Computed values

Within LDA, the (110) surface of tetragonal Ni2AgAl3 intermetallic in P4/mmm (10.2 Å film) is found to have a work function of 4.7 eV.

An Al-for-Mg substitution in orthorhombic MgHf2In3 intermetallic in Cmmm (1 in 6) was studied in mBEEF, where its average DOS within approximately ±0.4 eV of the Fermi level equals 0.388 states/eV per atom.

A two-dimensional (2D) nanosheet of monoclinic WMoS4 (tungsten molybdenum sulfide) in Pc (2 layers) was studied in MS-PBEl, where its orientationally averaged effective hole mass (harmonic average) equals 1.229 m0.

Within HSE, a (110) film of V4WRu (about 8 Å thick) is found to have a computed energy gap of 0.0 eV.